{"formula": "In9Zr2", "sg": "P-3m1, No. 164", "case": "substitutional niobium on the zirconium site (Nb_{Zr}), substitution level 1/6", "xc": "GGA-PBEsol", "DOS near EF (about ±0.4 eV) [states/eV per atom]": 0.445}
{"formula": "Ga5Rh6Sc", "sg": "C2/m, No. 12", "case": "substitutional germanium on the gallium site (Ge_{Ga}) (site 3 of 3), substitution level 1/15", "xc": "vdW-DF2", "remark": "doubtful: it includes the strain energy of another functional's geometry", "substitution energy E_sub [eV]": 1.08}
{"formula": "Sc2Te", "sg": "I4/mmm, No. 139", "xc": "GGA-PBEsol", "DOS near EF (about ±0.4 eV) [states/eV per atom]": 0.913}
{"formula": "Mn2PbBr6", "sg": "C2/m, No. 12", "case": "sheet, 2-layer", "xc": "HISS", "ionisation energy [eV]": 7.65}